Calculated properties

With SevenNet-0 (machine-learned potential), we obtain for monoclinic calcium metavanadate (CaV2O6) (C2/m) (remark: doubtful: it relaxed to a cell whose proportions differ from the given one's by over 8%) a mean atomic volume of 16.1 A^3/atom.

With GW (G0W0@r²SCAN), we obtain for C2ClNO (P-1) a calculated VBM–CBM gap of 6.77 eV.

With MS-PBEl, we obtain for orthorhombic NiPtMoMn (Pmmm) (in the VMoPtNi lattice) (remark: doubtful) a net magnetic moment μ of 0.27 μB per atom.

With WC, we obtain for rhombohedral SnCN2 (R-3m) (in the ZnCN2 lattice) a N(E) within ~0.2 eV of E_F of 0.158 states/eV per atom and a Fermi-surface average of v_F of 7.145 10⁵ m/s.